DFT results

| compound | case | method | remark | log10 of the ZPE-corrected reverse rate constant in s⁻¹ at 125 °C | log10 of the ZPE-corrected reverse rate constant in s⁻¹ at 400 °C |
|---|---|---|---|---|---|
| a Si dangling bond (backed by three O) near the interface of SiO2 on Si0.75Ge0.25(001) strained to Si | 3.6 Å into the amorphous SiO2 from interface 2, total charge 0, reaction: Si• + H2S → Si-SH + H | LC-ωPBE + transition-state theory with a kT/h prefactor | one path at one site in one model; not checked against measurements | 9.4 | 11.0 |